DFT results

polar orthorhombic ZrO2 (space group 29) with cation-site Al at 6.25% and compensating O vacancies on 1.56% of the O sublattice, in-plane lattice fixed to the polar phase's (001) plane at +2% biaxial strain, most stable orientation of this phase, one Zr30Al2O63 special quasirandom structure
functional: r²SCAN
remark: not checked against measurements
calculated bandgap (counting any defect levels): 4.01 eV

Ti segregated at the Σ5 (210)[001] symmetric tilt grain boundary in bcc Mo, site of lowest segregation energy, one solute atom per 0.89 nm²
functional: r²SCAN
minimum Ti-Mo distance from the solute: 2.73 Å
atoms-in-molecules (AIM) charge of the Ti solute atom: 1.23 e
Voronoi cell volume of the Ti solute: 16.2 Å3

monoclinic HfO2 of space group P21/c doped with Y (12.5% of cation sites) and Ti (6.25% of cation sites), compensated by vacancies on 3.12% of O sites, σ = 0, single SQS configuration, Hf26Y4Ti2O62
functional: HSE
average clamped static dielectric constant: 19.1
smallest eigenvalue of the static εr tensor at zero strain change: 14.8
middle eigenvalue of the static dielectric tensor at fixed strain: 18.4
highest principal static k value at fixed strain: 24.0

[CaCl(H2O)6]+ in water, pent. bipyramidal, mult. = 1
functional: B3LYP-D4/C-PCM with no outer waters
length of the O–H bond to the most positive H atom: 0.970 Å
ZPE: 374.4 kJ/mol
coordination number of Ca: 7

α-cristobalite SiO2(101) slab with 4.9 single Si–OH groups per square nanometer of surface, reaction O-H* + TiF4 → O-TiF3* + HF (first ligand exchange), 1.63 nm² supercell
functional: HSE06-D3(BJ)//r²SCAN+rVV10
remark: r2SCAN+rVV10 missed its lab check on barriers
activation energy Ea measured from the adsorbed state: 0.83 eV
E(TS) − E(separated reactants): -0.17 eV
E(TS) − E(adsorbed products): 0.62 eV
overall activation energy (maximum energy increase from any state to any later state, including desorption): 0.83 eV

gas-phase ion-pair formation e⁻ + Ge(tBu)Cl3 → GeCl3⁻ + tBu⁺ + e⁻
functional: r²SCAN-D4//ωB97X-D3(BJ)
remark: not checked against measurements
thermochemical threshold Eth(0 K): 5.83 eV

CrB-type MoB, J ∥ [10-1] on (101), single crystal, Fuchs-Sondheimer-type diffuse surfaces with p = 0
functional: r²SCAN + a Boltzmann size-effect model
remark: not checked against measurements; its bulk resistivity comes from a calculation that missed its lab check
resistivity at 295 K for a film thickness of 5 nm: 19.3 micro-ohm cm
resistivity at 295 K for a film thickness of 10 nm: 16.2 micro-ohm cm
resistivity at 295 K for a film thickness of 20 nm: 14.7 micro-ohm cm

TiAl3 [I4/mmm], interstitial C, under 1 bar each of CH4 and H2, if no compound forms
functional: r²SCAN+rVV10 on rescaled r²SCAN geometries
remark: not checked against measurements
log10 of the carbon solubility (atoms per host atom) at 100 °C: -11.3
log10 of the carbon solubility (atoms per host atom) at 400 °C: -4.1